- Rb₂InAuH₆ in I4/mmm, no. 139: DFT (PBEsol) near-Fermi-level density of states (DOS, window half-width ≈ 0.2 eV) 0.135 states/eV per atom
- CoCr₂Se₄ in C2/m, no. 12, -1.5% (001) biaxial strain: hybrid DFT (HSE06) near-Fermi-level density of states (DOS, window half-width ≈ 0.2 eV) 0.193 states/eV per atom, spin polarization near the Fermi level 94.04 %, largest atomic spin magnetic moment 3.112 μB
- WNb2Ge2Si4 in C2/m, +2% uniaxial strain along [001]: DFT (r2SCAN) near-Fermi-level density of states (DOS, window half-width ≈ 0.2 eV) 0.260 states/eV per atom, elastic strain energy 6.730 meV/atom, stress along the uniaxial loading direction (positive for tension) 7.121 GPa
- Ba₃Al₂In₄ in C2/m, no. 12, with the lattice vectors of Sr₃Al₂In₄: hybrid DFT (HSE06) near-Fermi-level density of states (DOS, window half-width ≈ 0.2 eV) 0.351 states/eV per atom
- Cu₄AuIn in C2/m, no. 12: DFT (r2SCAN) near-Fermi-level density of states (DOS, window half-width ≈ 0.2 eV) 0.288 states/eV per atom
- Ru₃Co₅ in Pmm2, no. 25: DFT (r2SCAN) near-Fermi-level density of states (DOS, window half-width ≈ 0.2 eV) 1.001 states/eV per atom, spin polarization near the Fermi level -8.39 %, largest atomic spin magnetic moment 1.882 μB
- LiYbAg₂Sb₂ in P3̄m1, no. 164, -1.5% (0001) biaxial strain: hybrid DFT (HSE06) near-Fermi-level density of states (DOS, window half-width ≈ 0.2 eV) 0.332 states/eV per atom
- CoPtGeSi in Pmc2₁, no. 26, shear strain of +3.6% between the [001] and [100] directions: hybrid DFT (HSE06) near-Fermi-level density of states (DOS, window half-width ≈ 0.2 eV) 0.114 states/eV per atom, elastic strain energy 6.389 meV/atom, tangential stress 4.122 GPa